{"formula": "(100)-oriented NaScP2S6 surface", "sg": "Fdd2", "xc": "DFT (r2SCAN)", "remark": "perhaps lowered by a distortion", "surface energy [J/m2]": 0.3}
{"formula": "W2In", "sg": "P-3m1", "xc": "DFT (r2SCAN)", "net moment [μB/atom]": 0.0}
{"formula": "CsSbF6", "sg": "R-3", "xc": "r²SCAN+rVV10", "density [g/cm³]": 4.46, "energy above competing phases [meV/atom]": -98, "cohesive energy [eV/atom]": 3.95}
{"formula": "In2HfBr6", "sg": "R-3", "xc": "r²SCAN+rVV10", "computed band gap [eV]": 2.8}
{"formula": "Ag3SF", "sg": "R3", "xc": "DFT (r2SCAN)", "computed band gap [eV]": 0.8}
{"formula": "Zn2AuAlS4", "sg": "I-42m", "xc": "a fit to the RPA's screening (on r²SCAN's bands)", "inverse range of the screening [Å⁻¹]": 1.28}
{"formula": "rutile SnO2", "sg": "P42/mnm", "experiment": "shear modulus = 101.7 GPa, Young's modulus = 263 GPa (298 K)", "xc": "r²SCAN+U", "shear modulus [GPa]": 99, "Young's modulus [GPa]": 255}
{"formula": "(111)-oriented La3ZrO surface", "sg": "Pm-3m", "xc": "r²SCAN+rVV10", "work function [eV]": 3.4}
{"formula": "Li4Ti2V3O10", "sg": "P-1", "xc": "r²SCAN+U", "density [g/cm³]": 4.02, "energy above competing phases [meV/atom]": 31}
{"formula": "KLiO", "sg": "I4/mmm", "xc": "r²SCAN+rVV10", "computed band gap [eV]": 1.9}
{"formula": "HfW7Si16O48", "sg": "C2", "xc": "r²SCAN+U", "energy of formation [eV/atom]": -2.7}
{"formula": "WRu3", "sg": "Pm-3m", "case": "treated as non-magnetic", "xc": "DFT (r2SCAN)", "volume [Å³/atom]": 14}
{"formula": "TaNb2Au", "sg": "Ama2", "xc": "DFT (r2SCAN)", "density [g/cm³]": 13.20, "energy above competing phases [meV/atom]": 29, "cohesive energy [eV/atom]": 6.17, "states at Fermi level [per eV per atom]": 1.42}
{"formula": "In4PbBi4", "sg": "I4/m", "xc": "r²SCAN+rVV10", "energy of formation [eV/atom]": 0.1}
{"formula": "(11-20)-oriented RbAu3Se2 surface", "sg": "P-3m1", "xc": "DFT (r2SCAN)", "surface energy [J/m2]": 0.3}
{"formula": "Sc4Nb4(TeO4)(PO4)8(SO4)3", "sg": "P1", "xc": "an optimally tuned hybrid (PBE-based)", "tuned share of exact exchange at short range [%]": 35.5, "spread of the Wannier function that it's tuned on [Å²]": 0.87}